Computed values

With GGA-PBEsol, we obtain for Ru2PtPdSi4 [Pm] (remark: doubtful: it includes the strain energy of another functional's geometry) an energy of formation of -0.70 eV per atom.

Calculations on Mo3Mn3Pt2 [P-6m2] with GGA-PBEsol yield an energy of formation of -0.10 eV per atom.

Calculations on Ti2ZrMoSi4 [Pmm2] with GGA-PBEsol yield an energy of formation of -0.48 eV per atom.

With PBE+D3(BJ), we obtain for WReS4 [P-6m2] an energy of formation of -0.65 eV per atom.

With r²SCAN+D3(BJ), we obtain for Lu4AlNbO10 [Cc] (remark: doubtful: it includes the strain energy of another functional's geometry) an energy of formation of -3.51 eV per atom.

With MS2, we obtain for SnZnO2 [P4mm] (remark: doubtful: it includes the strain energy of another functional's geometry) an energy of formation of -1.08 eV per atom.

With rSCAN, we obtain for NbNi9In2 [P4/mmm] (remark: doubtful: it includes the strain energy of another functional's geometry) an energy of formation of -0.16 eV per atom.

Calculations on W5HfSi9 [Fmm2] with GGA-PBE yield an energy of formation of -0.21 eV per atom.

Calculations on MnGa4 [Im-3m] with MS2 yield an energy of formation of -0.20 eV per atom.

With GGA-PBEsol, we obtain for Pt3PdSi2 [Amm2] an energy of formation of -0.72 eV per atom.

Calculations on rutile HfO2 [P42/mnm] with GGA-PBEsol yield an energy of formation of -3.51 eV per atom. Experimentally, HfO2 (phase not stated) has a formation enthalpy of -271.5 kcal/mol (298 K).

With SevenNet-0 (machine-learned potential), we obtain for BaAl2ZrO6 [R32] an energy of formation of -2.88 eV per atom.

With r²SCAN, we obtain for SnSi7C8 [Pm] an energy of formation of -0.16 eV per atom.

Calculations on an isolated sheet of CrBr3 with GGA-PBE (remark: doubtful: it includes the strain energy of another functional's geometry) yield an energy of formation of -0.91 eV per atom.

With GGA-PBE, we obtain for PtNiGeSi [P4mm] an energy of formation of -0.36 eV per atom.

Calculations on Pb2FeNbO6 [P4/mmm] with WC (remark: doubtful: it includes the strain energy of another functional's geometry) yield an energy of formation of -1.73 eV per atom.

Calculations on SrAl2PbO6 [R32] with SCAN (remark: doubtful: it includes the strain energy of another functional's geometry) yield an energy of formation of -2.61 eV per atom.

With GGA-PBE, we obtain for Ga4N3Bi [P-4m2] an energy of formation of -0.15 eV per atom.

Calculations on NiCu2 [Immm] with PET-OMat-S (machine-learned potential) yield an energy of formation of 0.02 eV per atom.

Calculations on GeBi3SbTe7 [P3m1] with LDA (remark: doubtful: it includes the strain energy of another functional's geometry) yield an energy of formation of -0.15 eV per atom.

With MACE-MPA-0 (machine-learned potential), we obtain for MnPtNi6 [Pmm2] an energy of formation of -0.08 eV per atom.

Calculations on Ca2ZrTiO6 [P4mm] with GGA-PBE (remark: doubtful: it includes the strain energy of another functional's geometry) yield an energy of formation of -3.13 eV per atom.

Calculations on SnO [P63mc] with LDA yield an energy of formation of -1.09 eV per atom. Experimentally, SnO (P4/nmm) has a formation enthalpy of -68.4 kcal/mol, or -1.48 eV/atom (single crystal, 298 K).

With PBE+U, we obtain for Na14MnFeO9 [P3] an energy of formation of -1.50 eV per atom.

Calculations on Si3TiO8 [Cmmm] with RPBE yield an energy of formation of -1.84 eV per atom.

With PBE+D3(BJ), we obtain for Ga4Te3S [P3m1] an energy of formation of -0.36 eV per atom.

With LAK, we obtain for HfZr2TiN4 [P2/m] (remark: doubtful: it includes the strain energy of another functional's geometry) an energy of formation of -1.80 eV per atom.

With MACE-MPA-0 (machine-learned potential), we obtain for HfSiO4 [P-6m2] an energy of formation of -3.19 eV per atom. Experimentally, HfSiO4 (hafnon (zircon structure), I41/amd) has a formation enthalpy of -2050.6 kJ/mol (298 K, drop solution calorimetry).

Calculations on TiWCN [R3m] with LDA yield an energy of formation of -1.07 eV per atom.

Calculations on Ga2ScBN4 [Cm] with GGA-PBE (remark: doubtful: it includes the strain energy of another functional's geometry) yield an energy of formation of -0.51 eV per atom.

Calculations on Cu4InBi [P-6m2] with GGA-PBEsol yield an energy of formation of 0.24 eV per atom.

With GGA-PBE, we obtain for Ir2ClBr5 [Amm2] (remark: doubtful: it includes the strain energy of another functional's geometry) an energy of formation of -0.35 eV per atom.